formula, symmetry, case, functional, volume per atom [Å^3/atom]
S4SnTi, P-3m1, (0001) in-plane biaxial strain of +0.75%, r²SCAN+D3(BJ), 21